First-principles data

Compound; Case; Method; Remark; Activation barrier from the adsorbed reactant [eV]; Energy of the transition state relative to the gas-phase reactant [eV]
SiH₃OC(CF₃)(CHC(CF₃)(O))_ad → hfac_ad + SiH₃_ad at the iridium (111) surface; hfac: hexafluoroacetylacetonate; optB88-vdW//rev-vdW-DF2; "the same calculation in rev-vdW-DF2 missed its lab check; the path may rise further; it probably has a faster way to split; only an estimate, as no saddle converged; further bonds break past the saddle"; 0.12; -0.20